Computed values

compound & symmetry & system & method & average volume per atom [Å3/atom] \\
\hline
Mg$_{2}$Cd$_{3}$S$_{4}$Se & Imm2, no. 44 & (001) biaxial strain, ε = +0.75% & PET-OMAD-S (machine-learned potential) & 24.6 \\